Simulation summary

* Ta2Nb2CN3 in C2/m: AM05 (remark: doubtful: it includes the strain energy of another functional's geometry) ΔHf -1.1 eV atom⁻¹